Computed values

When the etch step (*O)3Si(OH) + HF(g) + NH3(g) → (*O)3SiF + H2O(g) + NH3(g) (HF replacing OH, with NH3 as the proton's relay) on α-SiO2 (quartz) (10-10) with 7.6 vicinal Si–OH per nm² (periodic slab with a lateral area of 1.31 nm²) is calculated with r²SCAN+rVV10, the calculated band gap of the thin slab before the reaction step, including surface states is 6.44 eV and the calculated electronic band gap of the thin slab model at the end of the step, including surface states, with any evolved gas removed is 6.30 eV. We ran HSE06-D3(BJ)//r²SCAN+rVV10 on the etch step F2(g) → F (on the site's neighbour Si) + F (on the site's own Si), with the surface's Si-Si (the named bond) parted (the first reaction of F2 near the Si-Si chain bond of (*Si)(*SiH)2SiH) on Si(110), with one H on each top Si atom (1.25 nm² cell) (remark: its k-points omit Γ, so the gap may be too wide) and found that its calculated band gap of the thin slab before the reaction step, including surface states is 2.51 eV, its slab HOMO energy vs. vacuum before the reaction step is -5.54 eV, its E_LUMO − E_vac of the slab before reaction is -3.03 eV and its calculated band gap of the thin slab with adsorbed products, including surface states is 2.48 eV.